DFT results

Cr1 N4 Ti1 W2 (P3m1), -3.6% (0001) biaxial strain, out-of-plane dimension fixed by GGA-PBEsol -> average DOS within approximately ±0.4 eV of the Fermi level 0.446 states/eV per atom, strain energy 72.38 meV/atom, mean biaxial stress (tension positive) -36.83 GPa
CaIn2O4 (Fd-3m) by HSE -> formation energy from the elements -2.09 eV per atom
Ba2 In1 (P-62m) by HSE (remark: without LO-TO splitting) -> highest-frequency Γ mode without LO–TO splitting 99 cm-1
Al6 Nb1 W1 (C2/m) by MACE-MPA-0 (machine-learned potential) -> mean atomic volume 14.8 Å^3/atom
Hf4 S9 Se1 Zr1 (P3m1) by vdW-DF (remark: doubtful: it includes the strain energy of another functional's geometry) -> formation energy from the elements -1.75 eV per atom
Hf2 N3 Na1 (P-3m1) by GGA-PBEsol -> C33 213.0 GPa, C44 52.82 GPa, Poisson's ratio (Voigt–Reuss–Hill average) 0.237, speed of sound (longitudinal, polycrystalline) 5.336 km/s, polycrystalline transverse sound velocity 3.134 km/s, Debye temperature (elastic) 445.4 K
Cd1 Cr1 Ru2 Zn1 (Pmmn), fixed CrRu2ZnGa cell by GGA-PBEsol -> mean NN distance 2.514 Å, average distance from the Cd site to its 14 nearest neighbors 2.812 Å
C2 Hf4 Mo1 N3 (I4mm) by HSE -> average DOS within approximately ±0.2 eV of the Fermi level 0.292 states/eV per atom
Na1 O8 S2 Sc1 (C2/m) by MACE-MPA-0 (machine-learned potential) -> wavenumber of the lowest-lying optical phonon at the Brillouin zone centre (negative if imaginary) 47.19 cm-1
Co2 Mn1 Pd2 (I4mm) by HSE -> total magnetic moment per atom 1.69 μB/atom
V3PdN (Pm-3m) by r²SCAN -> wavenumber of the lowest-lying optical phonon at the Brillouin zone centre (negative if imaginary) 163.5 cm-1
Sc6CoNi (Pmmm) by PET-OMat-S (machine-learned potential) -> relative energy vs. I4/mmm ordering -1.840 meV/atom